With r2SCAN, we obtain for an O atom (bonded to 2 In and 1 Zn; 2.90 Å from the defect) at an O vacancy holding one H (charge -1; as H on metal; the missing O was bonded to 2 In and 2 Zn; nearest metals In at 1.7 Å, Zn at 1.8 Å, In at 2.1 Å, Zn at 2.3 Å and Ga at 3.4 Å) in amorphous InGaZnO4 of low density (5.24 g/cm³) (remark: not checked against measurements; a learned potential made the glass; it may ionize in a larger cell; metals trap two of the electrons, and in HSE06 such forms are almost never as stable as charge +1; without the cell's charged background, about 0.2 eV higher per unit of positive charge; with the core hole its sign may differ) an initial-state O 1s binding-energy shift (relative to its element's mean in the defect-free film) of -0.21 eV and an initial-state O 1s binding-energy shift (relative to the same atom without the defect) of -0.03 eV.